Computed values

According to DD-PBE0 on HSE06 geometries, a pair made of a C-on-O substitution and an Y-on-Zr substitution in monoclinic ZrO2 (No. 14) (charge +2, spin 1/2, on the O site with 3 Zr at a mean 2.09 Å, about C1 symmetry, nucleus: Zr with 7 O at 2.10 to 2.23 Å, 2.93 Å from the atom with the most spin) has a C_Q(⁹¹Zr) of 21.5 MHz and a net spin within the atom's Voronoi cell of 0.011 electrons.
According to DD-PBE0 on HSE06 geometries, a Rh-on-Hf substitution in HfZrO4 (No. 7) (polar orthorhombic phase, Hf and Zr in alternate (001) planes, charge -2, spin 1/2, about C1 symmetry, nucleus: Zr with 7 O at 1.96 to 2.29 Å, 3.49 Å from the atom with the most spin) (remark: not checked against measurements) has a C_Q(⁹¹Zr) of -42.6 MHz.